Computed values

[r²SCAN+rVV10] LiTlHg₂Br₆ (C2/c): volume = 33.1 Å³/atom
[DFT (r2SCAN)] La₃BeVS₇ (P6₃): volume = 22.4 Å³/atom
[r²SCAN+rVV10] Ba₂Sc₂Sb₂P (I4/mmm): volume = 30.9 Å³/atom
[r²SCAN+U] Li₅FeBr₈ (Cmmm): volume = 23.3 Å³/atom